Computed values

Q: What does DFT (r2SCAN) give for neutral In_i in In3 Ru1 Y1 (space group Pm-3m) (simulation box of 30 atoms)?
A: The largest atomic shift in the host crystal is 0.689 Å.

Q: What does AM05 give for In substituting for Cd (site 1 of 3) in Cd3Hg5Se8 (space group Pm) (1 in 6)?
A: The calculated energy separation between the highest filled and lowest empty states is 0.000 eV.

Q: What does hybrid DFT (HSE06) give for Mn_Pt in FeSi-type PtAl (doped with 12.5% manganese)?
A: The electronic density of states near the Fermi level (within about 0.4 eV) is 0.167 states/eV per atom, the spin polarization around the Fermi energy is -27.52 %, the net μ_spin per cell is 4.065 μB and the highest spin moment of any atom is 4.225 μB.

Q: What does PBEsol+D3(BJ) give for the (1 0 1) surface of scheelite-type LiBiF4 (14.3 Å thick film)?
A: The E_vac − E_CBM is 2.09 eV.